{"formula": "[PtCl5(OH)]²⁻(aq)", "case": "singlet octahedral complex", "xc": "ωB97M-V/SMD//B3LYP-D4 with no outer waters", "lowest Wiberg bond order from Pt to Cl": 0.45, "highest Wiberg bond order from Pt to Cl": 0.47, "Wiberg bond order from Pt to hydroxide": 0.48}